C40 titanium disilicide, (0001) facet, 10.9 Å thick film by DFT-r2SCAN → mean nearest-neighbour distance 2.550 Å, geometric slab thickness excluding atomic radii 8.799 Å, min. internuclear distance 2.533 Å
Mg2HgZn2Te5 in Imm2, No. 44, (100) facet, 6.7 Å thick film by DFT-HSE06 → mean nearest-neighbour distance 2.673 Å, geometric slab thickness excluding atomic radii 4.933 Å, min. internuclear distance 2.592 Å
Ag5F6 in C2/m, No. 12, (010) facet, 14.6 Å thick film by DFT-PBEsol → mean nearest-neighbour distance 2.215 Å, geometric slab thickness excluding atomic radii 13.02 Å, min. internuclear distance 2.054 Å
Hf2Sn3S9Se in Cm, No. 8, ultrathin sheet, 1 ML by r2SCAN+D3(BJ) → mean nearest-neighbour distance 2.556 Å, vertical distance between the top and bottom atoms 3.241 Å, lattice parameter a 3.658 Å, unit cell dimension b 31.72 Å
RbHg2InTe4 in I222, (010) surface, 13.2 Å film by DFT-HSE06 → mean nearest-neighbour distance 2.820 Å, geometric slab thickness excluding atomic radii 12.45 Å, min. internuclear distance 2.640 Å
BaPdSn in P213, No. 198, (001) facet, 10.6 Å thick film by DFT-r2SCAN → mean nearest-neighbour distance 2.763 Å, geometric slab thickness excluding atomic radii 8.993 Å, min. internuclear distance 2.581 Å
HfTiZnGa in I-4m2, No. 119, (100) facet, 8.2 Å thick film by DFT-r2SCAN → mean nearest-neighbour distance 2.779 Å, geometric slab thickness excluding atomic radii 6.288 Å, min. internuclear distance 2.741 Å
LaZn4 in Cmcm, (100) surface, 9.4 Å film by DFT-r2SCAN → mean nearest-neighbour distance 2.637 Å, geometric slab thickness excluding atomic radii 8.754 Å, min. internuclear distance 2.458 Å
BaAgSn in P213, No. 198, (001) facet, 7.3 Å thick film by DFT-PBEsol → mean nearest-neighbour distance 2.872 Å, geometric slab thickness excluding atomic radii 5.574 Å, min. internuclear distance 2.701 Å
Mg4La3 in I4/mmm, No. 139, (101) facet, 10.3 Å thick film by DFT-r2SCAN → mean nearest-neighbour distance 3.209 Å, geometric slab thickness excluding atomic radii 9.335 Å, min. internuclear distance 3.044 Å
Rh4Ni in Immm, No. 71, (001) facet, 19.7 Å thick film by DFT-PBEsol → mean nearest-neighbour distance 2.558 Å, geometric slab thickness excluding atomic radii 18.07 Å, min. internuclear distance 2.502 Å
Ti3TaRu2 in P4/mmm, No. 123, (110) facet, 4.3 Å thick film by DFT-r2SCAN → mean nearest-neighbour distance 2.512 Å, geometric slab thickness excluding atomic radii 2.171 Å, min. internuclear distance 2.451 Å
LaAgCu, slab model of the (110) surface, about 8 Å thick, orientation given in the ordered crystal's axes, with scandium in place of the outermost lanthanum by DFT-PBEsol → mean nearest-neighbour distance 2.613 Å, vertical distance between the top and bottom atoms 5.842 Å, distance from a substituted site to the nearest host atom in the film 2.635 Å
TaNbN2 in Imm2, (100) surface, 8.7 Å film by DFT-PBEsol → mean nearest-neighbour distance 2.107 Å, geometric slab thickness excluding atomic radii 7.083 Å, min. internuclear distance 1.976 Å
Ir3RhIn4 in I4/mmm, No. 139, (100) facet, 9.1 Å thick film by DFT-r2SCAN → mean nearest-neighbour distance 2.725 Å, geometric slab thickness excluding atomic radii 7.276 Å, min. internuclear distance 2.668 Å
BaMgAgGe2 in I-4m2, No. 119, (100) facet, 9.0 Å thick film by DFT-r2SCAN → mean nearest-neighbour distance 2.763 Å, geometric slab thickness excluding atomic radii 6.956 Å, min. internuclear distance 2.420 Å
BaSr2Pd2 in Cmc21, No. 36, (100) facet, 8.9 Å thick film by DFT-r2SCAN → mean nearest-neighbour distance 2.944 Å, geometric slab thickness excluding atomic radii 7.171 Å, min. internuclear distance 2.728 Å
Cs2ZnSi in Cmcm, No. 63, (010) facet, 15.5 Å thick film by DFT-r2SCAN → mean nearest-neighbour distance 2.977 Å, geometric slab thickness excluding atomic radii 15.75 Å, min. internuclear distance 2.314 Å
ThIrBi in F-43m, No. 216, (110) facet, 9.6 Å thick film by DFT-r2SCAN → mean nearest-neighbour distance 2.785 Å, geometric slab thickness excluding atomic radii 7.644 Å, min. internuclear distance 2.649 Å
iridium diboride in Pmmn, No. 59, (100) facet, 4.7 Å thick film by DFT-r2SCAN → mean nearest-neighbour distance 1.853 Å, geometric slab thickness excluding atomic radii 3.041 Å, min. internuclear distance 1.703 Å
Sc3Rh2PdGa3 in P-62m, No. 189, (10-10) facet, 18.6 Å thick film by DFT-r2SCAN → mean nearest-neighbour distance 2.634 Å, geometric slab thickness excluding atomic radii 16.99 Å, min. internuclear distance 2.574 Å
BaV2CoO8 in P-3, No. 147, (10-10) facet, 13.4 Å thick film by DFT-r2SCAN → mean nearest-neighbour distance 1.799 Å, geometric slab thickness excluding atomic radii 12.45 Å, min. internuclear distance 1.619 Å
W2MoGe2Si4 in I4mm, No. 107, (110) facet, 9.1 Å thick film by DFT-r2SCAN → mean nearest-neighbour distance 2.534 Å, geometric slab thickness excluding atomic radii 7.300 Å, min. internuclear distance 2.440 Å
TiTaIn2 in P4/mmm, (110) surface, 8.3 Å film by DFT-r2SCAN → mean nearest-neighbour distance 2.907 Å, geometric slab thickness excluding atomic radii 6.660 Å, min. internuclear distance 2.790 Å
Pb4CdS5 in I4, No. 79, (110) facet, 12.9 Å thick film by DFT-HSE06 → mean nearest-neighbour distance 2.652 Å, geometric slab thickness excluding atomic radii 11.34 Å, min. internuclear distance 2.500 Å
α-cristobalite beryllium difluoride in P41212, No. 92, (001) facet, 6.6 Å thick film by DFT-HSE06 → mean nearest-neighbour distance 1.484 Å, geometric slab thickness excluding atomic radii 5.632 Å, min. internuclear distance 1.400 Å
MnPt2Cu6 in C2/m, No. 12, (100) facet, 10.5 Å thick film by DFT-r2SCAN (remark: not the ground state) → mean nearest-neighbour distance 2.541 Å, geometric slab thickness excluding atomic radii 9.777 Å, min. internuclear distance 2.515 Å
scheelite-type erbium vanadate, (001) facet, 8.3 Å thick film by DFT-PBEsol → mean nearest-neighbour distance 1.808 Å, geometric slab thickness excluding atomic radii 7.276 Å, min. internuclear distance 1.690 Å
TbZrSb in I4/mmm, No. 139, (100) facet, 4.2 Å thick film by DFT-PBEsol → mean nearest-neighbour distance 3.007 Å, geometric slab thickness excluding atomic radii 2.155 Å, min. internuclear distance 2.979 Å
aluminum(III) oxide in P21/c, No. 14, (010) facet, 12.0 Å thick film by DFT-HSE06 → mean nearest-neighbour distance 1.762 Å, geometric slab thickness excluding atomic radii 10.82 Å, min. internuclear distance 1.672 Å
Ag2HgGeSe4 in I-42m, No. 121, (100) facet, 8.8 Å thick film by DFT-r2SCAN → mean nearest-neighbour distance 2.446 Å, geometric slab thickness excluding atomic radii 9.057 Å, min. internuclear distance 2.313 Å
NiAs-type palladium monotelluride, (11-20) facet, 12.5 Å thick film by DFT-r2SCAN → mean nearest-neighbour distance 2.726 Å, geometric slab thickness excluding atomic radii 10.44 Å, min. internuclear distance 2.663 Å